Simulation summary

r²SCAN with HSE06 band edges predicts that Al on Zr's site in Ag2Zr(SeO3)2F2 (Cmce) (remark: further charges may be stable) has a number of unpaired electrons in the 0 charge state of 1 and a number of unpaired electrons in the -1 charge state of 0.00. r²SCAN with HSE06 band edges gives Mo incorporated on the vanadium sublattice in CaBi₆V₄O₂₀ (No. 2) (2i site at (0.06, 0.27, 0.76)) a number of unpaired electrons in the +1 charge state of 0.00, a number of unpaired electrons in the 0 charge state of 1 and a number of unpaired electrons in the -1 charge state of 0.00. r²SCAN with HSE06 band edges predicts that Cl incorporated on the O sublattice in orthorhombic lanthanum rhodium oxide (crystallographic site 8d, x/a = 0.2, y/b = 0.55, z/c = 0.7) (remark: further charges may be stable) has a number of unpaired electrons in the +1 charge state of 0.00 and a number of unpaired electrons in the 0 charge state of 1. r²SCAN with HSE06 band edges predicts that F on Se's site in ZnGa2Se4 (P-42m) has a number of unpaired electrons in the +1 charge state of 0.00, a number of unpaired electrons in the 0 charge state of 1 and a number of unpaired electrons in the -1 charge state of 0.00.